V₂WSi₃Ge₃ (space group C2) by LDA (remark: doubtful: it includes the strain energy of another functional's geometry) → energy of mixing from V2WSi6 and V2WGe6 in the C222 structure 29.22 meV/atom